DFT results

In2GaAlSb4 [Pm], neutral Al vacancy (site 1 of 2), 32-atom cell, from the pure elements by DFT-HSE06 (remark: doubtful: it includes the strain energy of another functional's geometry) -> formation energy 3.15 eV
Ag2CaSe4Te [Imma], neutral Ag vacancy (site 1 of 2), 32-atom host supercell, chemical potentials taken from the elemental phases by r2SCAN+D3(BJ)-ATM (remark: doubtful: it includes the strain energy of another functional's geometry) -> formation energy 0.67 eV
MoNbS2Se2 [P-1], neutral Nb vacancy, 24-atom host supercell, chemical potentials taken from the elemental phases by DFT-PBEsol (remark: doubtful: it includes the strain energy of another functional's geometry) -> formation energy 5.41 eV
Mg2ZnSb2 [P3m1], neutral Mg-on-Zn antisite, 45-atom cell, from the pure elements by MS-PBEl (remark: doubtful: it includes the strain energy of another functional's geometry) -> formation energy -0.67 eV
AgCu4F8 [C2/m], neutral Ag antisite on the Cu site (site 1 of 2), 26-atom host supercell, chemical potentials taken from the elemental phases by DFT (LDA) (remark: doubtful: it includes the strain energy of another functional's geometry) -> formation energy 0.94 eV
Ni5PdSe8 [I-4m2], neutral Ni vacancy (6-fold site), 28-atom host supercell, chemical potentials taken from the elemental phases by DFT-r2SCAN -> formation energy 2.00 eV
RuCu3Zn4 [P4/mmm], neutral Ru-on-Cu antisite (site 3 of 3), 32-atom cell, from the pure elements by MACE-MPA-0 (machine-learned potential) -> formation energy 0.58 eV
CdFe2O4 [I41/amd], neutral native O interstitial, 28-atom host supercell, chemical potentials taken from the elemental phases by DFT-HSE06 -> formation energy 1.79 eV
As2CuTb [P4/nmm], neutral Tb vacancy, 32-atom host supercell, chemical potentials taken from the elemental phases by DFT-PBEsol -> formation energy 4.71 eV
alpha-O3U [P-3m1], neutral He interstitial defect, in the oxygen-rich limit, using a cell of 36 atoms by DFT-r2SCAN (remark: doubtful: it includes the strain energy of another functional's geometry) -> formation energy 0.83 eV
Ge7S2SeTe4 [Cm], neutral S vacancy (site 1 of 2), 42-atom host supercell, chemical potentials taken from the elemental phases by DFT-HSE06 (remark: doubtful: it includes the strain energy of another functional's geometry) -> formation energy 2.04 eV
Cu2IrMg3 [P-3m1], neutral Cu antisite on the Mg site (next to 5 Cu and 3 Ir), 48-atom host supercell, chemical potentials taken from the elemental phases by rev-vdW-DF2 (remark: doubtful: it includes the strain energy of another functional's geometry) -> formation energy 0.75 eV
AuNi3Sb8 [R-3], neutral Ni antisite on the Sb site (next to 3 Ni and 1 Sb), 48-atom host supercell, chemical potentials taken from the elemental phases by r2SCAN+rVV10 -> formation energy 2.52 eV
MgO8Sn3Zn [Cm], neutral native Sn interstitial, 26-atom host supercell, chemical potentials taken from the elemental phases by DFT-HSE06 -> formation energy 4.31 eV
Co3CuAl4 [P4/mmm], neutral Cu-on-Al antisite (8-fold site), 32-atom cell, from the pure elements by WC (remark: doubtful: it includes the strain energy of another functional's geometry) -> formation energy 1.64 eV
As2BaMnO8 [C2/m], neutral H interstitial defect, 36-atom host supercell, chemical potentials taken from the elemental phases by DFT-PBEsol (remark: not the ground state) -> formation energy -0.54 eV